Within rev-vdW-DF2, Mo3WTe8 (No. 44) (+0.75% biaxial strain in the (010) plane) is found to have a calculated energy band gap of 0.69 eV.
B5PAs3Sb (No. 160) (-0.5% biaxial strain in the (0001) plane) was studied in HSE, where its calculated energy band gap equals 1.04 eV.
Hf2Sn3S4Se6 (No. 156) (+0.75% biaxial strain in the (0001) plane) was studied in PET-OMat-S+D3(BJ) (machine-learned potential), where its E_strain equals 1.100 meV per atom and its average in-plane stress (tensile positive) equals 0.941 GPa.
NaTaO2 (No. 160) was studied in SevenNet-l3i5 (machine-learned potential), where its bulk modulus K equals 210 GPa.
Within r²SCAN, Ta7VAu4 (I4mm) is found to have a V/N of 17.3 Å^3/atom.
Within GGA-PBEsol, K4CuAgSbBi (Cm) (+0.5% uniaxial strain along [001]) is found to have an average electron effective mass of 0.27 m_0.
Cs2Rb2AgAuP2 (No. 5) was studied in DD-PBE0, where its calculated energy band gap equals 1.78 eV.
LiSr2AgP2 (P-6m2) was studied in r²SCAN, where its bulk modulus K equals 55 GPa.
PbZnSSe (No. 160) (at 2 GPa) was studied in r2SCAN+rVV10, where its (V − V0)/V0 equals -4.373 %.
Pb7SnSe8 (No. 225) (on the lattice of Pb7SnS8) was studied in SOGGA, where its bulk modulus K equals 85 GPa.
chalcopyrite CdSnP2 (No. 122) (-3% biaxial strain in the (001) plane) was studied in GGA-PBEsol, where its V/N equals 24.3 Å^3/atom.
Within LDA, VSe (Cmcm) is found to have a net magnetization of 0.00 Bohr magnetons per atom.
Within rVV10, C4H10 (No. 14) is found to have a calculated minimum direct band gap of 6.912 eV.
SrO (No. 194) was studied in optB88-vdW (remark: doubtful), where its Poisson's ratio (Voigt–Reuss–Hill average) equals 0.357 and its polycrystalline longitudinal elastic wave velocity vl equals 5.039 km s⁻¹. In experiments on SrO (phase not stated), the Poisson's ratio is 0.208 (160 K, Hill average of single-crystal elastic constants). In experiments on SrO (rock salt, Fm-3m), the longitudinal speed of sound is 5.817 km/s (single crystal, 298 K, Hill average from single-crystal constants, ultrasonic pulse).
Within GAM, Ru4Ni5 (No. 139) (on the lattice of Ru4Ir5) is found to have a net magnetization of 0.73 Bohr magnetons per atom.
TiPdSi2 (No. 123) (+1% biaxial strain in the (001) plane) was studied in r²SCAN, where its N(E) within ~0.2 eV of EF equals 0.448 states/eV per atom, its mean Fermi speed equals 4.598 10⁵ m/s, its E_strain equals 1.969 meV per atom and its average in-plane stress (tensile positive) equals 2.161 GPa.
Within r²SCAN, Bi2GeO5 (Cmc21) is found to have a d_max from Ge to its first coordination shell of 1.801 Å.
Within WC, Bi2RuTiO6 (No. 12) (at 4 GPa) is found to have a calculated energy band gap of 0.00 eV.
Within HSE, Ta3SiC (No. 63) is found to have a N(E) within ~0.2 eV of EF of 0.320 states/eV per atom.
CsRbPdSe2 (No. 12) (C2/m order with 71% unlike pairs) was studied in HSE, where its calculated energy band gap equals 1.91 eV.
Within LAK, ScAlN2 (No. 8) is found to have a calculated minimum direct band gap of 1.333 eV.
PtZrTiSe6 (Cm) was studied in r2SCAN+rVV10, where its calculated energy band gap equals 0.61 eV.
Zr4Ti4Ag3Au (No. 107) was studied in rVV10, where its ΔHf equals -0.14 eV atom⁻¹.
Within rev-vdW-DF2, HfZr2S3Te3 (No. 8) is found to have a V/N of 26.4 Å^3/atom.